cubic diamond (carbon), substitutional tungsten impurity (W_C), charge 0, spin 1, about Td symmetry, nucleus: C with 4 C at 1.52 to 1.55 Å, 3.94 Å from the atom with the most spin, mean of 12 alike / HSE / ¹³C hyperfine A-tensor eigenvalue closest to zero 1.06 MHz / middle principal component of the carbon-13 HFC tensor (ordered by magnitude) 1.10 MHz / A(¹³C) principal value (largest in magnitude) 2.40 MHz / core spin-polarisation contribution to the ¹³C Fermi contact term -0.15 MHz
β-silicon carbide, vacancy-carbon pair (V_Si–C_Si), 3C polytype, charge -1, spin 3/2, about Cs symmetry, nucleus: C with 3 Si at 1.83 Å, 3.38 Å from the atom with the most spin, mean of 2 alike / HSE / ¹³C hyperfine A-tensor eigenvalue closest to zero 31.0 MHz / middle principal component of the carbon-13 HFC tensor (ordered by magnitude) 31.1 MHz / A(¹³C) principal value (largest in magnitude) 80.4 MHz / core spin-polarisation contribution to the ¹³C Fermi contact term -18.9 MHz